## orthorhombic MoVC₂ [Pmma], (010) biaxial strain, ε_∥ = +1.5%, ε_⊥ = 0
DFT-PBE results
mean density of states in a window of roughly ±0.2 eV centred on E_F: 0.639 states/eV per atom
E_strain: 10.78 meV per atom
mean in-plane normal stress in the tension-positive convention: 11.28 GPa